Calculations on carbon disulfide (CS<sub>2</sub>) in P4<sub>2</sub>/mnm (external pressure of 0.5 GPa) with HSE06+D3 yield a computed E<sub>g</sub>^dir of 3.842 eV.

Calculations on InAl3N3As in Cm (on the lattice of InAl3N3P) with WC yield a density of states N(E) averaged over approximately E<sub>F</sub> ± 0.2 eV of 0.138 states/eV per atom.